Computed values

Formula, Space group, System, Theory, Remark, Result
GaBNSb, P3m1, +5.4% shear strain between [11-20] and [1-100], GGA-PBEsol, doubtful, E_strained − E_unstrained 9.720 meV per atom
Al4PAs2Sb, R3m, +0.5% uniaxial strain along [0001], r²SCAN, -, E_strained − E_unstrained 0.250 meV per atom; uniaxial normal stress (compression negative) 0.674 GPa
Sr2TiNbO6, P4/mmm, -0.8% biaxial strain in the (110) plane, PET-OMat-S (machine-learned potential), -, E_strained − E_unstrained 1.835 meV per atom; average of the two in-plane principal stresses (tension taken as positive) -2.887 GPa
ordered GeS0.5Se1.5, C2, "+1.6% uniaxial strain along [001], other dimensions held", GGA-PBE, -, E_strained − E_unstrained 0.708 meV per atom; uniaxial normal stress (compression negative) 0.487 GPa
hcp Ir, -, -1% biaxial strain in the (0001) plane, GFN1-xTB (tight binding), -, E_strained − E_unstrained 3.330 meV per atom; average of the two in-plane principal stresses (tension taken as positive) -4.341 GPa
TaS2, -, "2D sheet, +3% biaxial strain in its plane", PET-OMat-S (machine-learned potential), -, E_strained − E_unstrained 18.61 meV per atom; mean normal membrane stress (tension positive) 2.710 N/m
ZrO2, P42/nmc, +3.6% uniaxial strain along [110], MACE-MPA-0 (machine-learned potential), -, E_strained − E_unstrained 17.72 meV per atom; uniaxial normal stress (compression negative) 13.34 GPa
VTiCN, R3m, +1.2% uniaxial strain along [0001], PET-OMAD-S (machine-learned potential), -, E_strained − E_unstrained 1.586 meV per atom; uniaxial normal stress (compression negative) 4.755 GPa
kesterite-type Cu2ZnSnSe4, -, "+2% uniaxial strain along [110], other dimensions held", GGA-PBEsol, -, E_strained − E_unstrained 2.818 meV per atom; uniaxial normal stress (compression negative) 2.061 GPa
Ge4S2SeTe, Pm, +2% biaxial strain in the (001) plane, LDA, -, E_strained − E_unstrained 4.956 meV per atom; average of the two in-plane principal stresses (tension taken as positive) 1.916 GPa
GeSiN2O, Cm, +2% biaxial strain in the (001) plane, CHGNet 0.3.0+D3(BJ) (machine-learned potential), -, E_strained − E_unstrained 5.158 meV per atom; average of the two in-plane principal stresses (tension taken as positive) 3.377 GPa
BiSb3Te6, Cm, +1.2% biaxial strain in the (100) plane, PBE+D3(BJ), -, E_strained − E_unstrained 1.907 meV per atom; average of the two in-plane principal stresses (tension taken as positive) 0.788 GPa